Computed values

With DFT-PBE, we obtain for KMg4AsO3 (P-6m2, no. 187) a density of 2.636 g/cm³, a mean distance to the nearest neighbour of 2.145 Å, a lattice constant a of 6.585 Å, a lattice constant c of 4.349 Å and a mean distance from Mg to its 2 nearest neighbours of 1.951 Å.

Calculations on ordered Ti0.75Zr0.25O2 (P-42m, no. 111) with DFT-PBEsol yield a density of 5.009 g/cm³, a mean distance to the nearest neighbour of 1.906 Å, a lattice constant a of 4.847 Å, a lattice constant c of 5.120 Å and a mean distance from Ti to its 4 nearest neighbours of 1.900 Å.

With DFT (LDA), we obtain for In3Al3Sb5P (Cm, no. 8) a density of 4.995 g/cm³, a mean distance to the nearest neighbour of 2.571 Å, a lattice constant a of 7.576 Å, a lattice constant b of 13.13 Å, a lattice constant c of 7.548 Å and a β of the conventional cell of 109.4 °.

With DFT-PBEsol, we obtain for K5Ba2Sb3 (I4/mmm, no. 139) a density of 3.236 g/cm³, a mean distance to the nearest neighbour of 3.576 Å, a lattice constant a of 5.808 Å, a lattice constant c of 25.42 Å and a mean distance from Ba to its 4 nearest neighbours of 3.467 Å.

With DFT-PBEsol, we obtain for K2AgInBr6 (Fm-3m) a density of 4.087 g/cm³, a mean distance to the nearest neighbour of 2.914 Å, a lattice constant a of 10.82 Å and a mean distance from K to its 12 nearest neighbours of 3.827 Å.

With DFT (LDA), we obtain for LaYSe2 (P4/mmm) a density of 6.461 g/cm³, a mean distance to the nearest neighbour of 2.914 Å, a mean distance from La to its 6 nearest neighbours of 2.916 Å and a mean distance from Y to its 6 nearest neighbours of 2.916 Å.

With DFT-PBEsol, we obtain for CdAgZn2 (Fm-3m, no. 225) a density of 9.060 g/cm³, a mean distance to the nearest neighbour of 2.754 Å, a mean distance from Ag to its 8 nearest neighbours of 2.754 Å and a mean distance from Cd to its 8 nearest neighbours of 2.754 Å.

Calculations on Rh3Co2Ru7 (P-62m, no. 189) with DFT-PBEsol yield a density of 12.20 g/cm³, a mean distance to the nearest neighbour of 2.565 Å, a lattice constant a of 4.607 Å, a lattice constant c of 8.398 Å, a mean distance from Co to its 12 nearest neighbours of 2.596 Å and a mean distance from Ru to its 12 nearest neighbours of 2.628 Å.

With PBE+D3(BJ), we obtain for ordered Bi2Te2.5Se0.5 (R3m, no. 160) a density of 7.895 g/cm³, a mean distance to the nearest neighbour of 3.062 Å, a lattice constant a of 4.351 Å, a lattice constant c of 59.77 Å, a mean distance from Te to its 3 nearest neighbours of 3.124 Å and a mean distance from Se to its 3 nearest neighbours of 2.911 Å.

With DFT-r2SCAN, we obtain for Ta2NbW3C5 (P1, no. 1) a density of 13.88 g/cm³, a mean distance to the nearest neighbour of 2.131 Å, a lattice constant a of 5.359 Å, a lattice constant b of 5.407 Å, a lattice constant c of 5.413 Å and a mean distance from Nb to its 5 nearest neighbours of 2.220 Å.

With DFT-PBE, we obtain for CuAlHfTiO6 (R3, no. 146) a density of 6.484 g/cm³, a mean distance to the nearest neighbour of 1.931 Å, a lattice constant a of 5.176 Å, a lattice constant c of 13.67 Å, a mean distance from Ti to its 6 nearest neighbours of 2.016 Å and a mean distance from Hf to its 6 nearest neighbours of 2.111 Å.

With DFT-PBEsol, we obtain for In5GaAl2P6Sb2 (Pm, no. 6) a density of 4.598 g/cm³, a mean distance to the nearest neighbour of 2.495 Å, a lattice constant a of 7.176 Å, a lattice constant b of 4.143 Å, a lattice constant c of 13.90 Å and a β of the conventional cell of 99.94 °.